r2SCAN predicts that Bi2Pd3O8 (C2/m) has a calculated Eg (direct) of 0.57 eV and a calculated band gap including spin-orbit coupling of 0.23 eV.